Calculated properties

Q: What does HSE06 give for ordered Hg0.6Zn0.4S [Cm]?
A: The calculated bandgap energy is 1.29 eV.

Q: What does MACE-MPA-0+D3(BJ) (machine-learned potential) give for Ga2Al4P3As3 [Pm]?
A: The compression modulus is 90 GPa.

Task: estimate the HSE06 result for La7YO12 [Pm] (-1.6% biaxial strain in the (001) plane).
Answer: a 6.148 Å, cell length b 3.498 Å, unit-cell edge length c 14.07 Å, density ρ 6.878 g cm⁻³, mean nearest-neighbour distance 2.364 Å and distance from lanthanum to the closest atom in its first coordination shell 2.298 Å

Task: estimate the LDA result for TiPt5P [P4/mmm] (remark: doubtful: it includes the strain energy of another functional's geometry).
Answer: E_form -0.69 eV/atom